DFT results

r2SCAN with HSE06 band edges predicts that interstitial Mo in MgZn3Se4 [P-43m] (an ordered alloy, in the growth that favours it most, with chemical potentials relative to the elements of 0 eV for Mo) (remark: a lower state may be missing; not checked against measurements) has a charge-state +2 formation energy (EF at the VB maximum) of 1.07 eV, a charge-state +1 formation energy (EF at the VB maximum) of 2.53 eV, a charge-state 0 formation energy (EF at the VB maximum) of 4.76 eV, a charge-state -1 formation energy (EF at the VB maximum) of 7.54 eV, a charge-state -2 formation energy (EF at the VB maximum) of 10.98 eV and a formation energy (EF = Eg/2) of 3.71 eV. r2SCAN+rVV10 with HSE06 band edges predicts that Li on Mo's site in 3R-MoS2 [R3m] (in the growth that favours it most, with chemical potentials relative to the elements of -2.27 eV for Li and -2.97 eV for Mo) (remark: an unsure finite-size correction; not checked against measurements) has a charge-state -3 formation energy (EF at the VB maximum) of 6.42 eV. r2SCAN with HSE06 band edges predicts that Ga-site Hf in luzonite-type AlGa₃As₄ (chemically ordered alloy, growth conditions giving the lowest formation energy, Δμ(Hf) = -1.46 eV, Δμ(Ga) = -0.06 eV with respect to elemental Hf and Ga) (remark: not checked against measurements) has a charge-state +1 formation energy (EF at the VB maximum) of 1.16 eV, a charge-state 0 formation energy (EF at the VB maximum) of 2.49 eV, a charge-state -1 formation energy (EF at the VB maximum) of 4.43 eV and a formation energy (EF = Eg/2) of 2.00 eV. HSE06 predicts that an interstitial Co atom in ZrHfO₄ [Cmmm] (each chemical potential set to the energy per atom of the pure element) (remark: a lower state may be missing; a hybrid suits this metal reservoir poorly; not checked against measurements) has a charge-state -1 formation energy (EF at the VB maximum) of 8.21 eV. HSE06 predicts that an interstitial Au atom in argutite (GeO₂) (each chemical potential set to the energy per atom of the pure element) (remark: a lower state may be missing; an unsure finite-size correction; not checked against measurements) has a charge-state +5 formation energy (EF at the VB maximum) of 2.39 eV. r2SCAN with HSE06 band edges predicts that an interstitial Ag atom in orthorhombic Ta₃N₅ (under the most favourable growth conditions for the dopant, Δμ_Ag = 0 eV relative to the elemental phase) (remark: a lower state may be missing; not checked against measurements) has a charge-state +3 formation energy (EF at the VB maximum) of -0.49 eV, a charge-state +2 formation energy (EF at the VB maximum) of -0.16 eV, a charge-state +1 formation energy (EF at the VB maximum) of -0.16 eV and a formation energy (EF = Eg/2) of 0.98 eV. r2SCAN+rVV10 with HSE06 band edges + a hydrogenic model with r2SCAN's band mass gives Se-site Cl in ZnMgSe₂ [P4̄m2] (chemically ordered alloy, growth conditions giving the lowest formation energy, Δμ(Cl) = -2.7 eV, Δμ(Se) = -1.66 eV with respect to elemental Cl and Se) (remark: not checked against measurements) a charge-state 0 formation energy (EF at the VB maximum) of 1.89 eV. HSE06 gives an interstitial Ta atom in cubic Sc₂O₃ [Ia3̄] (each chemical potential set to the energy per atom of the pure element) (remark: a lower state may be missing; a hybrid suits this metal reservoir poorly; not checked against measurements) a charge-state 0 formation energy (EF at the VB maximum) of 6.40 eV and a charge-state -1 formation energy (EF at the VB maximum) of 11.54 eV. r2SCAN+rVV10 with HSE06 band edges predicts that Ge-site Pt in cristobalite-like GeSe₂ [I4̄2d] (growth conditions chosen to minimise the dopant's formation energy, chemical potentials of -1.09 eV (Pt) and -0.67 eV (Ge) referenced to the elements) (remark: not checked against measurements) has a charge-state +2 formation energy (EF at the VB maximum) of 1.98 eV, a charge-state -1 formation energy (EF at the VB maximum) of 3.35 eV, a charge-state -2 formation energy (EF at the VB maximum) of 5.08 eV, a charge-state -3 formation energy (EF at the VB maximum) of 7.16 eV and a formation energy (EF = Eg/2) of 2.16 eV. HSE06 predicts that an interstitial Co atom in Al₇BN₈ [Cm] (ordered structure, atoms exchanged with the bulk elements) (remark: a lower state may be missing; a hybrid suits this metal reservoir poorly; not checked against measurements) has a charge-state -1 formation energy (EF at the VB maximum) of 6.91 eV. r2SCAN+rVV10 with HSE06 band edges predicts that Hf-site Pb in 1T-HfS₂ (growth conditions chosen to minimise the dopant's formation energy, chemical potentials of -1.27 eV (Pb) and -5.1 eV (Hf) referenced to the elements) (remark: not checked against measurements) has a charge-state -1 formation energy (EF at the VB maximum) of 2.73 eV, a charge-state -2 formation energy (EF at the VB maximum) of 3.64 eV and a formation energy (EF = Eg/2) of 1.78 eV. r2SCAN with HSE06 band edges gives Be on Pb's site in tetragonal PbTiO3 [P4mm] (in the growth that favours it most, with chemical potentials relative to the elements of -3.26 eV for Be and 0 eV for Pb) (remark: not checked against measurements) a charge-state +2 formation energy (EF at the VB maximum) of 2.70 eV, a charge-state 0 formation energy (EF at the VB maximum) of 1.78 eV and a formation energy (EF = Eg/2) of 1.78 eV. HSE06 predicts that O-site As in Aurivillius-phase Ta₂Bi₂SrO₉ [Cmc2₁] (8b site, 1 Ta neighbours, mean distance 1.89 Å, μi = μi(elemental phase)) (remark: not checked against measurements) has a charge-state +3 formation energy (EF at the VB maximum) of -2.68 eV. r2SCAN+rVV10 with HSE06 band edges gives an interstitial C atom in CdMg₃Te₄ [P4̄3m] (ordered alloy, under the most favorable growth conditions for the defect, Δμ_C = 0 eV relative to the elemental phase) (remark: a lower state may be missing; an unsure finite-size correction; not checked against measurements) a charge-state +4 formation energy (EF at the VB maximum) of 4.44 eV and a charge-state +3 formation energy (EF at the VB maximum) of 4.07 eV. r2SCAN with HSE06 band edges gives Si-site Au in Si₂CN₄ [Aea2] (μ_Au = 0 eV and μ_Si = -2.98 eV, referenced to the elements) (remark: the host itself is unstable; the chemical potentials are unsure; not converged with the cell's size; not checked against measurements) a charge-state +2 formation energy (EF at the VB maximum) of 4.76 eV, a charge-state 0 formation energy (EF at the VB maximum) of 6.43 eV, a charge-state -1 formation energy (EF at the VB maximum) of 8.17 eV, a charge-state -2 formation energy (EF at the VB maximum) of 10.91 eV and a formation energy (EF = Eg/2) of 5.14 eV. HSE06 predicts that Pb-site Re in orthorhombic ZrPbO₃ (4h position coordinated to 8 O (mean distance 2.73 Å), μi referenced to the elemental phases) (remark: an unsure finite-size correction; a hybrid suits this metal reservoir poorly; not checked against measurements) has a charge-state +5 formation energy (EF at the VB maximum) of -6.98 eV. r2SCAN+rVV10 with HSE06 band edges + a hydrogenic model with r2SCAN's band mass gives Pb-site Na in rock-salt PbS (growth conditions chosen to minimise the dopant's formation energy, chemical potentials of -1.79 eV (Na) and -1.11 eV (Pb) referenced to the elements) (remark: not checked against measurements) a charge-state 0 formation energy (EF at the VB maximum) of -0.20 eV. HSE06 predicts that Pt on Al's site in In3AlAs4 [P-43m] (an ordered alloy, with the pure elements as reservoirs) (remark: a hybrid suits this metal reservoir poorly; not checked against measurements) has a charge-state +2 formation energy (EF at the VB maximum) of 1.95 eV and a charge-state -1 formation energy (EF at the VB maximum) of 3.15 eV. r2SCAN+rVV10 with HSE06 band edges gives Ge-site Pd in alpha-GeSe [Pnma] (growth conditions chosen to minimise the dopant's formation energy, chemical potentials of -0.91 eV (Pd) and 0 eV (Ge) referenced to the elements) (remark: not checked against measurements) a charge-state 0 formation energy (EF at the VB maximum) of 1.61 eV, a charge-state -1 formation energy (EF at the VB maximum) of 2.17 eV, a charge-state -2 formation energy (EF at the VB maximum) of 2.89 eV, a charge-state -3 formation energy (EF at the VB maximum) of 4.34 eV and a formation energy (EF = Eg/2) of 1.49 eV. HSE06 gives an interstitial Mn atom in hexagonal La₂O₃ [P3̄m1] (each chemical potential set to the energy per atom of the pure element) (remark: a lower state may be missing; a hybrid suits this metal reservoir poorly; not checked against measurements) a charge-state -1 formation energy (EF at the VB maximum) of 9.08 eV, a charge-state -3 formation energy (EF at the VB maximum) of 18.64 eV and a charge-state -5 formation energy (EF at the VB maximum) of 28.40 eV. r2SCAN with HSE06 band edges predicts that an interstitial Fe atom in ZrO₂ [Pca2₁] (under the most favourable growth conditions for the dopant, Δμ_Fe = 0 eV relative to the elemental phase) (remark: a lower state may be missing; not checked against measurements) has a charge-state +4 formation energy (EF at the VB maximum) of -6.00 eV, a charge-state +3 formation energy (EF at the VB maximum) of -4.85 eV, a charge-state +2 formation energy (EF at the VB maximum) of -2.71 eV, a charge-state +1 formation energy (EF at the VB maximum) of 0.16 eV, a charge-state 0 formation energy (EF at the VB maximum) of 4.21 eV and a charge-state -1 formation energy (EF at the VB maximum) of 8.39 eV. r2SCAN with HSE06 band edges predicts that In-site Gd in AlInP₂ [P4̄m2] (growth conditions chosen to minimise the dopant's formation energy, chemical potentials of -3.63 eV (Gd) and -0.69 eV (In) referenced to the elements) (remark: the guest's 4f shell is frozen; not checked against measurements) has a charge-state 0 formation energy (EF at the VB maximum) of 1.95 eV and a formation energy (EF = Eg/2) of 1.95 eV. r2SCAN with HSE06 band edges predicts that Dy-site Cr in Dy₂O₃ [Ia3̄] (at the 8a Wyckoff position, CN = 6 (O), d_avg = 2.28 Å, growth conditions most favourable for incorporation, Δμ(Cr) = -4.84 eV, Δμ(Dy) = -7.83 eV, zero = pure element) (remark: the guest's 4f shell is frozen; not checked against measurements) has a charge-state -3 formation energy (EF at the VB maximum) of 17.48 eV and a formation energy (EF = Eg/2) of 1.48 eV. r2SCAN with HSE06 band edges gives interstitial C in Zn4SeS3 [P-43m] (an ordered alloy, in the growth that favours it most, with chemical potentials relative to the elements of 0 eV for C) (remark: a lower state may be missing; an unsure finite-size correction; not checked against measurements) a charge-state +4 formation energy (EF at the VB maximum) of 3.61 eV. r2SCAN with HSE06 band edges gives O-site C in ZnMgO₂ [Pmc2₁] (ordered alloy structure, 2a position with a local environment of 2 Mg and 2 Zn at distances averaging 1.98 Å, growth conditions minimizing the defect formation energy, μ − μ(element) = 0 eV for C and -3.28 eV for O) (remark: the host itself is unstable; the chemical potentials are unsure; not checked against measurements) a charge-state +2 formation energy (EF at the VB maximum) of 1.19 eV, a charge-state +1 formation energy (EF at the VB maximum) of 3.18 eV, a charge-state 0 formation energy (EF at the VB maximum) of 5.03 eV, a charge-state -1 formation energy (EF at the VB maximum) of 8.26 eV, a charge-state -2 formation energy (EF at the VB maximum) of 12.68 eV and a formation energy (EF = Eg/2) of 5.03 eV. r2SCAN with HSE06 band edges gives Ti on Sn's site in Zn2SnO4 [P4122] (in the growth that favours it most, with chemical potentials relative to the elements of -7.87 eV for Ti and -3.41 eV for Sn) (remark: not checked against measurements) a charge-state 0 formation energy (EF at the VB maximum) of 0.20 eV and a formation energy (EF = Eg/2) of 0.20 eV. r2SCAN+rVV10 with HSE06 band edges gives Nb on As's site in monoclinic As2Se3 [P21/c] (on the 4e site with 3 Se neighbours at a mean 2.43 Å, in the growth that favours it most, with chemical potentials relative to the elements of -2.58 eV for Nb and -0.01 eV for As) (remark: not checked against measurements) a charge-state +2 formation energy (EF at the VB maximum) of 1.01 eV, a charge-state +1 formation energy (EF at the VB maximum) of 1.53 eV, a charge-state 0 formation energy (EF at the VB maximum) of 2.42 eV, a charge-state -1 formation energy (EF at the VB maximum) of 3.68 eV, a charge-state -2 formation energy (EF at the VB maximum) of 5.16 eV and a formation energy (EF = Eg/2) of 2.42 eV. HSE06 gives Ce on Ge's site in zinc-blende GeSi [F-43m] (with the pure elements as reservoirs) (remark: not converged with the cell's size; a hybrid suits this metal reservoir poorly; not checked against measurements) a charge-state +1 formation energy (EF at the VB maximum) of 1.39 eV and a charge-state 0 formation energy (EF at the VB maximum) of 1.74 eV. r2SCAN with HSE06 band edges predicts that interstitial N in Ga3AlP4 [P-43m] (an ordered alloy, in the growth that favours it most, with chemical potentials relative to the elements of -1.76 eV for N) (remark: a lower state may be missing; not checked against measurements) has a charge-state +2 formation energy (EF at the VB maximum) of 3.48 eV, a charge-state +1 formation energy (EF at the VB maximum) of 3.52 eV, a charge-state 0 formation energy (EF at the VB maximum) of 3.83 eV, a charge-state -1 formation energy (EF at the VB maximum) of 5.11 eV and a formation energy (EF = Eg/2) of 3.83 eV. r2SCAN+rVV10 with HSE06 band edges predicts that S-site Si in stibnite Sb₂S₃ (Wyckoff 4c, CN = 3 (Sb), d_avg = 2.75 Å, growth conditions minimizing the formation energy, with μ_Si − μ_Si(element) = -1.19 eV and μ_S − μ_S(element) = -0.53 eV) (remark: a lower state may be missing; not checked against measurements) has a charge-state +4 formation energy (EF at the VB maximum) of -2.11 eV and a charge-state -2 formation energy (EF at the VB maximum) of 5.17 eV. HSE06 predicts that Al-site Ba in AlSb [F4̄3m] (each chemical potential set to the energy per atom of the pure element) (remark: not converged with the cell's size; not checked against measurements) has a charge-state +1 formation energy (EF at the VB maximum) of 0.90 eV. r2SCAN with HSE06 band edges gives Au on Ce's site in ceria (CeO2) [Fm-3m] (in the growth that favours it most, with chemical potentials relative to the elements of 0 eV for Au and -8.97 eV for Ce) (remark: not checked against measurements) a charge-state +1 formation energy (EF at the VB maximum) of 2.87 eV, a charge-state 0 formation energy (EF at the VB maximum) of 4.55 eV, a charge-state -1 formation energy (EF at the VB maximum) of 5.38 eV and a formation energy (EF = Eg/2) of 3.56 eV.